First-principles data

Calculations on fluorine at a Σ = 27 (115)[1-10] symmetrical tilt boundary in an fcc copper bicrystal (area per solute atom of 1.00 nm²) with r2SCAN meta-GGA (remark: this method missed its lab check) yield a solute binding energy at the most stable site relative to a substitutional site in bulk Cu, negative if bound of -0.38 eV.